Calculated properties

harmonic transition-state theory on rev-vdW-DF2 run on reaction Ir(EtCp)(chd)* → Ir(cyclo[CH2CHCHCHCHCH])(EtCp)* + H* on Ir(111) precovered with 5.0 O per nm², 1.61 nm² cell, chd: 1,3-cyclohexadiene (remark: this method missed its lab check on clean surfaces' barriers; any barrier to entering the layer is left out; may be too fast, as any rise to the separated fragments isn't counted) finished: log10 of the probability of reaction per impinging gas molecule at 300 °C, provided the layer does not block it = 0.0
rev-vdW-DF2//r2SCAN+rVV10 run on SiO2(101) (α-cristobalite, 4.9 single silanols/nm²), reaction O-H* + O-AlMe2* → (O)2AlMe* + CH4 (later ligand exchange; following O-H* + AlMe3 → O-AlMe2* + CH4; the grafted Al is bonded to one O and one OH of the surface), computational cell spanning 1.63 nm^2 (remark: not checked against measurements) finished: ΔE_rxn (to separated products) = -0.73 eV, reaction energy to the separated products, at the best site found = -0.87 eV, reaction energy to the adsorbed products, before desorption = -0.88 eV, ΔE for desorption of the volatile product = 0.16 eV
PBEsol ΔSCF on r2SCAN+rVV10 geometries run on hydroxylated monoclinic HfO2(-111) slab carrying 2.3 terminal OH groups, 2.3 bridging OH groups and 2.3 H2O molecules per square nanometer of surface, N atom (in C8H25N4Sn; bonded to H, 2 C and Sn) of reacted Sn(NMe2)4 (turned into C8H25N4Sn (with H from the slab, on Hf and O)), surface concentration Γ = 0.76 nm⁻² (remark: not checked against measurements; other products may be lower) finished: N 1s CLS w.r.t. N coordinated to 2 C and 1 Sn in a free Sn(NMe2)4 molecule = 1.29 eV
HSE06 on r2SCAN geometries run on amorphous indium-zinc oxide (1:2 In:Zn), O atom (bonded to 4 Zn at 1.92 to 1.98 Å), pristine, quenched model 3 (remark: such values missed their lab check; a learned potential made the glass) finished: NQCC C_Q for ¹⁷O = -3.50 MHz
DFT (PBEsol) run on cluster of 6 Sn atoms on Rh(111), lowest-lying isomer found, unreacted with the support (remark: the same calculation in r2SCAN+rVV10 missed its lab check; a larger cell may hold a lower, longer shape; the program warned about an electronic state) finished: binding energy per atom relative to free atoms (positive = bound) = 5.09 eV
r2SCAN meta-GGA run on zinc-blende CdTe (F-43m), Bi on Cd's site, in its lowest form at each charge (remark: not checked against measurements) finished: triply degenerate eigenvalue of the elastic dipole tensor (q = +1, EF = Ev, > 0 for dilatation of the crystal) = 6.0 eV
PBEsol on HSE06 geometries run on anatase (titanium dioxide), Ti-site Bi (Bi_Ti), charge 0, spin 1/2, about D2d symmetry, nucleus: O with 2 Ti at 1.89 to 1.96 Å and 1 Bi at 2.11 Å, 2.11 Å from the atom with the most spin, mean of 4 alike (remark: this charge is never the stable one) finished: ¹⁷O Fermi contact term = -44.6 MHz, axial component of the ¹⁷O hyperfine tensor, (A∥ − A_iso)/2 = -11.4 MHz, ¹⁷O CQ = -3.38 MHz, net unpaired spin inside the atomic Voronoi polyhedron = 0.074 electrons
r2SCAN meta-GGA run on an O vacancy with Mg in place of Hf beside it near the interface of monoclinic HfO2(001) on amorphous SiO2, 0.2 Å into the monoclinic HfO2 from interface 1 (remark: one site in one model; a nearby site is lower; a lower state of another sort isn't counted; the same calculation in HSE06 missed its lab check) finished: (0/-2) charge transition level above the VBM of monoclinic HfO2 = 3.18 eV